Computed values

At the DLPNO-CCSD(T)/CBS//B3LYP-D4 plus ωB97M-V/SMD solvation level, the aqueous oxidation of the Si-Si bond of Si(BH3⁻)(SiH3)(OH)-SiH3 (a cluster model of silicon with boron) by HO2⁻ (3 further explicit waters, etchant at 1 mol/L, multistep oxidation) (remark: this method missed its lab check; the change with temperature is unreliable; continuum solvation is poor at so high a charge) shows a log₁₀(k_TST/s⁻¹) per bond (80 °C, [etchant] = 1 M) of 3.4.
According to ωB97M-V/C-PCM//B3LYP-D4, the aqueous oxidation of the Si-Si bond of SiH3-SiH3 (a cluster model of silicon) by HO2⁻ (3 further explicit waters, etchant at 1 mol/L, multistep oxidation) (remark: this method missed its lab check; the change with temperature is unreliable) has a log₁₀(k_TST/s⁻¹) per bond (80 °C, [etchant] = 1 M) of 5.4.
At the ωB97M-V/C-PCM//B3LYP-D4 level, acid hydrolysis of the Ge–O bond in the SiGe cluster model GeH₂(SiH₃)-OH by aqueous H₃O⁺ (3 further explicit waters, etchant at 1 mol/L, associative path) (remark: this method missed its lab check; the change with temperature is unreliable) shows a log₁₀(k_TST/s⁻¹) per bond (80 °C, [etchant] = 1 M) of 6.6 and a log₁₀(k_TST/s⁻¹) per bond (160 °C, [etchant] = 1 M) of 6.0.
At the ωB97M-V/C-PCM//B3LYP-D4 level, the aqueous oxidation of the Si-Ge bond of SiH(GeH3)2-GeH3 (a cluster model of SiGe) by HO2⁻ (3 further explicit waters, etchant at 1 mol/L, multistep oxidation) (remark: this method missed its lab check; the change with temperature is unreliable; ωB97M-V's barriers for Ge and SiGe are far above those from measured etch rates) shows a log₁₀(k_TST/s⁻¹) per bond (80 °C, [etchant] = 1 M) of 3.8.
According to PBE0-D3(BJ)/SMD//B3LYP-D4, the Hf-O bond-breaking reaction in wet etching of Hf silicate by aqueous H₃PO₄ (cluster model HfF₃-OSi(OH)₃) (3 further explicit waters, etchant at 1 mol/L, a path on which the metal first binds the new group) (remark: this method missed its lab check; the change with temperature is unreliable; rough, as its top isn't a saddle; the metal has fewer neighbors than in many solids, so may react far more easily than its film; the metal may hold too few waters; ωB97M-V's barriers on metals are below measured ones; forms with a further bridge, which can be much lower, were left out) has a log₁₀(k_TST/s⁻¹) per bond (80 °C, [etchant] = 1 M) of 4.5 and a log₁₀(k_TST/s⁻¹) per bond (160 °C, [etchant] = 1 M) of 6.0.
According to ωB97M-V/C-PCM//B3LYP-D4, the aqueous cleavage of the Sn-O bond of Sn(OH)3-OSn(OH)3 (a cluster model of SnO2) by water (helped by NH3) (3 further explicit waters, etchant at 1 mol/L, hydrolysis) (remark: this method missed its lab check; the change with temperature is unreliable; the metal has fewer neighbors than in many solids, so may react far more easily than its film; the metal may hold too few waters; ωB97M-V's barriers on metals are below measured ones; forms with a further bridge, which can be much lower, were left out) has a log₁₀(k_TST/s⁻¹) per bond (80 °C, [etchant] = 1 M) of 7.1.
According to PBE0-D3(BJ)/SMD//B3LYP-D4, the aqueous cleavage of the Si-O bond of Si(OH)3-OCH3 (a cluster model of deposited SiO2) by acid hydrolysis with H3O⁺ (3 further explicit waters, etchant at 1 mol/L, associative path) (remark: this method missed its lab check; the change with temperature is unreliable; probably too high, as the hydronium must stay beside the bond) has a log₁₀(k_TST/s⁻¹) per bond (80 °C, [etchant] = 1 M) of 1.2 and a log₁₀(k_TST/s⁻¹) per bond (160 °C, [etchant] = 1 M) of 1.4.
At the LC-ωPBE-D3(BJ)/SMD//B3LYP-D4 level, the reaction of aqueous NH₂O⁻ with Si(OSiH₃)₃-H (a cluster model of the native oxide on silicon) that breaks the Si-H bond (3 further explicit waters, etchant at 1 mol/L, associative path) (remark: this method missed its lab check; the change with temperature is unreliable) shows a log₁₀(k_TST/s⁻¹) per bond (80 °C, [etchant] = 1 M) of 4.7.
According to ωB97M-V/C-PCM//B3LYP-D4, H₂PO₄⁻-assisted hydrolysis of the Si–N bond in Si(NH₂)₃-NHSiH₃ (a silicon nitride cluster model) in aqueous solution (3 further explicit waters, etchant at 1 mol/L, associative path) (remark: this method missed its lab check; the change with temperature is unreliable; another path, with a much lower barrier, may be taken instead; ωB97M-V's Si-N barriers are far below those from measured etch rates) has a log₁₀(k_TST/s⁻¹) per bond (80 °C, [etchant] = 1 M) of 3.1 and a log₁₀(k_TST/s⁻¹) per bond (160 °C, [etchant] = 1 M) of 3.2.
At the r2SCAN-D4/SMD//B3LYP-D4 level, the silicon nitride wet-etch step in which water, aided by H₃PO₄, cleaves the Si-N bond of the model cluster Si(NH₂)₃-NH₂ in aqueous solution (3 further explicit waters, etchant at 1 mol/L, associative path) (remark: this method missed its lab check; the change with temperature is unreliable; ωB97M-V's Si-N barriers are far below those from measured etch rates) shows a log₁₀(k_TST/s⁻¹) per bond (80 °C, [etchant] = 1 M) of 7.3 and a log₁₀(k_TST/s⁻¹) per bond (160 °C, [etchant] = 1 M) of 8.1.
At the ωB97M-V/C-PCM//B3LYP-D4 level, the aqueous cleavage of the B-O bond of B(OH)2-OSi(OH)3 (a cluster model of borosilicate glass) by F⁻ with NH4⁺ (3 further explicit waters, etchant at 1 mol/L, its parts already together, associative path) (remark: this method missed its lab check; the change with temperature is unreliable) shows a decadic logarithm of the Eyring–Polanyi rate per bond in s⁻¹ at 80 °C with the pre-formed etchant complex at 1 mol dm⁻³ of 3.2.
At the PBE0-D3(BJ)/SMD//B3LYP-D4 level, the rupture of the Si–N linkage of SiF₃-NHSiH₃, a molecular model of silicon nitride, by F⁻ together with NH₄⁺ in aqueous medium (3 further explicit waters, etchant at 1 mol/L, its parts already together, associative path) (remark: this method missed its lab check; the change with temperature is unreliable; ωB97M-V's Si-N barriers are far below those from measured etch rates) shows a decadic logarithm of the Eyring–Polanyi rate per bond in s⁻¹ at 80 °C with the pre-formed etchant complex at 1 mol dm⁻³ of 6.5.